DFT results

## Ag2CdI4 (space group I-42m), (101) surface, 17.0 Å film
TASK results
valence band maximum below the vacuum level: 6.37 eV

## hexagonal YNiIn (space group No. 189)
DFT-PBEsol results
remark: doubtful
DOS within ~0.2 eV of E_F: 0.753 states/eV per atom